First-principles data

Task: estimate the r²SCAN result for Pt2AuAl in Pmma.
Answer: bulk modulus 201 GPa

Q: What does r2SCAN+rVV10 give for V2Mn3As3 in No. 193?
A: The bulk modulus is 83 GPa.